Simulation summary

HSE run on M'-YTaO4 [P2/c] finished: mean distance from Y to its 8 nearest neighbours = 2.375 Å